| crystal | case | functional | remark | lower limit of log10 of the uptake rate on Ru(0001) over that on hydroxylated cristobalite (150 °C) | lower limit of log10 of the uptake rate on Ru(0001) over that on hydroxylated cristobalite (250 °C) | lower limit of log10 of the uptake rate on Ru(0001) over that on hydroxylated cristobalite (350 °C) | upper limit of log10 of the uptake rate on Ru(0001) over that on hydroxylated cristobalite (150 °C) | upper limit of log10 of the uptake rate on Ru(0001) over that on hydroxylated cristobalite (250 °C) | upper limit of log10 of the uptake rate on Ru(0001) over that on hydroxylated cristobalite (350 °C) |
|---|---|---|---|---|---|---|---|---|---|
| bare Ru(0001) versus α-cristobalite SiO2(101) with 4.9 single silanols per nm² | initial uptake of (1-ethyl-1,4-cyclohexadiene)(ethylbenzene)ruthenium with no inhibitor, precursor pressure of 10 Pa | transition-state theory on optB88-vdW//r2SCAN+rVV10 (no better than guessing on published processes) | r2SCAN+rVV10 missed its lab check on sticking probabilities; first steps on ideal surfaces, not a film's selectivity; the limits are for a further step that takes 1 s or no time; this approach missed its lab check on selectivity; uptake on Ru(0001) may be too high; uptake on hydroxylated cristobalite is rough | 4.5 | 4.9 | 5.1 | 12.1 | 12.4 | 11.4 |